DFT results

HSE06 hybrid DFT run on Pd₃As (I4̄, tetragonal), element: H finished: mean binding energy of hydrogen atoms in the host's interstices = 0.27 eV, volumetric swelling on hydrogen uptake = 1.3 %, computed electronic band gap with the voids filled by H atoms = 0.00 eV
r²SCAN+rVV10 run on Ba₂As (P3̄m1, trigonal), element: H finished: mean binding energy of hydrogen atoms in the host's interstices = 0.88 eV, volumetric swelling on hydrogen uptake = -22.9 %, moles of H atoms taken up per mole of host formula units = 1